DFT results

crystal & symmetry & system & method & remark & surface formation energy [J/m^2] \\
\hline
Er2Pt9Ga3 & C2/c & (100) surface & r2SCAN & - & 1.58 \\
α-Mn₂O₄Si(100) surface & - & - & r2SCAN & - & 0.77 \\
tetragonal LaO₄V(114) surface & I4₁/a & - & r2SCAN & - & 0.85 \\
Al2S3 & C2/m & (100) surface & r2SCAN & - & 0.22 \\
orthorhombic AuBa₃O₄(221) surface & Cmmm & - & r2SCAN+rVV10 & - & 0.67 \\
orthorhombic B₂Fe₂Ge(131) surface & Cmmm & - & r2SCAN & - & 0.92 \\
monoclinic Al₃Te₆Y(111̄) surface & P2/m & - & r2SCAN+rVV10 & - & 0.34 \\
triclinic Cd₃Na₁₄O₂₀Sb₄(010) surface & P1 & - & r2SCAN & may be polar & 0.72 \\
Cd15PbGe8Si8P32 & P1 & (110) surface & r2SCAN & - & 0.67 \\
triclinic Al₇Cu₁₅Ga₈SrTe₃₂Zn(101̄) surface & P1 & - & r2SCAN & may be polar & 0.38 \\
TiNiRh2 & P4/mmm & (100) surface & r2SCAN & - & 2.56 \\
cubic Ga₆La₄Rh₇(110) surface & Im3̄m & - & r2SCAN & - & 1.23 \\